DFT results

| compound | space group | system | theory | adsorption energy of COOH by r2SCAN [eV] | adsorption energy of HCOO by r2SCAN [eV] | adsorption energy of COOH less that of HCOO by r2SCAN [eV] |
|---|---|---|---|---|---|---|
| NiFe2Se4 | C2/m, No. 12 | (20-1) face | r2SCAN meta-GGA | -0.20 | -0.34 | 0.138 |
| YMgCo2Ni2 | Imm2, No. 44 | (010) face, slab: large | r2SCAN meta-GGA | -2.60 | -3.39 | 0.791 |
| KAu3Sn3 | Pmmn | (121) surface | r2SCAN meta-GGA | -0.84 | -1.77 | 0.927 |
| Mg3MnNi8 | R3m | (10-11) surface | r2SCAN meta-GGA | -2.03 | -2.80 | 0.768 |